Calculated properties

r²SCAN+rVV10 predicts that the reaction MoCl5 → MoCl4* + Cl* at a full inhibitor layer of (dimethylamino)dimethyl(octyl)silane (bound by SiMe2(nOct)(NMe2) → SiC12H28N* + ½ H2; 2.6 per nm²) on clean Mo(110) surface (1.54 nm² supercell) (remark: not checked against measurements; from a constrained structure, not a true saddle; the adsorbed precursor is ionized, so this holds only at about one per cell) has a barrier height measured from the adsorbed state of 1.25 eV.

r²SCAN+rVV10 predicts that the reaction N-H* + Ru(dmbd)(CO)3 → N-Ru(CO)3(dmbd·H)* (Ru(dmbd)(CO)3 = tricarbonyl(2,3-dimethylbutadiene)ruthenium) on β-Si3N4(0001) with 6.0 Si-H and 6.0 NH per nm² (1.50 nm² cell) (remark: this method missed its lab check on barriers; a lower path may exist) has a barrier height measured from the adsorbed state of 3.20 eV and an E_TS relative to the separated reactants of 2.57 eV.

optB88-vdW//r²SCAN+rVV10 predicts that the reaction RuCp2 → C10H9Ru* + H* (by C-H scission; RuCp2 = bis(cyclopentadienyl)ruthenium) on disordered RuO2 layer on Ru(0001), with 3.8 OH per nm² (a model of ruthenium's native oxide) (1.57 nm² supercell) (remark: r2SCAN+rVV10 missed its lab check on barriers; a higher saddle may lie on the way; a lower path may exist; its electronic state is in doubt; one patch of a glass that a learned potential made) has a barrier height measured from the adsorbed state of 1.97 eV and an E_TS relative to the separated reactants of 0.85 eV.

r²SCAN+rVV10 gives the reaction Ru(EtCp)2 → C14H17Ru* + H* (by C-H scission, on the surface's metal atoms; Ru(EtCp)2 = bis(ethylcyclopentadienyl)ruthenium) at a full inhibitor layer of phenylphosphonic acid (bound by PhPO3H2 → PC6H6O3* + ½ H2; 4.5 per nm²) on pristine TiN(100) (1.78 nm² supercell) (remark: not checked against measurements; from a constrained structure, not a true saddle; its electronic state is in doubt) a barrier height measured from the adsorbed state of 3.68 eV.

r²SCAN+rVV10 predicts that the reaction Hf(MeCp)2Me2 → C14H19Hf* + H* (by C-H scission; Hf(MeCp)2Me2 = dimethylbis(methylcyclopentadienyl)hafnium) on clean Cu(111) surface (1.48 nm² supercell) (remark: this method missed its lab check on barriers) has a barrier height measured from the adsorbed state of 1.26 eV and an E_TS relative to the separated reactants of 0.11 eV.

optB88-vdW//r²SCAN+rVV10 predicts that the reaction Ru(C5H5)* + H2 → RuH* + CpH on AlN(0001), with NH2 on three in four of the top Al atoms and NH3 on the rest, carrying the product of N-H* + RuCp2 → N-Ru(C5H5)* + CpH (1.00 nm² cell) (remark: not checked against measurements; a structure isn't fully relaxed; an approximate top, which may be no true saddle; the polar slab has an unscreened field; the reference surface relaxed to a lower form; the saddle covers only part of the step) has a barrier height measured from the adsorbed state of 1.67 eV and an E_TS relative to the separated reactants of 1.57 eV.

rev-vdW-DF2//r²SCAN+rVV10 predicts that the reaction HfCp(NMe2)3 → Hf(C5H5)(NMe2)2* + NMe2* (HfCp(NMe2)3 = (cyclopentadienyl)tris(dimethylamido)hafnium) on pristine NiAl(110) (0.92 nm² supercell) (remark: r2SCAN+rVV10 missed its lab check on barriers; crowded by its periodic images; the saddle may be that of another motion) has a barrier height measured from the adsorbed state of 0.58 eV and an E_TS relative to the separated reactants of -0.68 eV.

HSE06-D3(BJ)//r²SCAN+rVV10 gives the reaction Mo(CO)2(NO)* + H2 → Mo(CO)(NO)(H2)* + CO on amorphous WO3 with 4.1 OH per nm² (a model of tungsten's native oxide), carrying the product of O-H* + Mo(MeCp)(CO)2(NO) → O-Mo(CO)2(NO)* + MeCpH (1.46 nm² supercell) (remark: not checked against measurements; an approximate top, which may be no true saddle; includes a rearrangement of the surface; one patch of a glass that a learned potential made; the precursor's own reaction is doubtful) a barrier height measured from the adsorbed state of 1.36 eV.